a free-standing (111) film of 5 cation layers cut from polar orthorhombic (Pca21) Hf0.5Zr0.5O2, polar axis c, Hf and Zr in alternate planes, with 2 × (O replaced by 2 F) on each face per 45 Å² cell
functional: PBEsol on r²SCAN+rVV10 geometries
remark: not checked against measurements; includes the effect of the field from its faces' net charge
surface excess energy per unit area, averaged over the top and bottom surfaces and referenced to the crystal and free HF and H2O at 0 K: 0.004 J/m²
relative energy (references: monoclinic P21/c bulk, free HF and free H2O, 0 K): 56.2 meV per cation
substitution energy per O replaced with 2 F, relative to the clean slab, with HF as reactant and H2O as by-product (negative if exothermic): -1.907 eV